[WC] V2SbAsS6 [Cm, no. 8]: density of states within about 0.2 eV of the Fermi level = 0.532 states/eV per atom, spin polarisation near the Fermi level = 99.54 %, largest spin moment on one atom = 1.965 μB
[PBEsol] Ni: density of states within about 0.2 eV of the Fermi level = 1.659 states/eV per atom, mean Fermi velocity = 2.849 10⁵ m/s, spin polarisation near the Fermi level = -79.51 %, shear modulus (Hill average) = 107.8 GPa, Young's modulus (Hill average) = 279.4 GPa, elastic constant C11 = 317.6 GPa [measured: shear modulus 75.8 GPa (fcc), Young's modulus 207 GPa (bulk), C11 245 GPa (single crystal, 300 K)]
[PBE] AlCu6Ir [R-3m, no. 166], (0001) plane strained biaxially by -3%, remaining dimensions unchanged: density of states within about 0.2 eV of the Fermi level = 0.487 states/eV per atom
[LDA] CuCoNb [Imma, no. 74], ε_biax = +0.8% in the (001) plane: density of states within about 0.2 eV of the Fermi level = 1.322 states/eV per atom, largest spin moment on one atom = 0.000 μB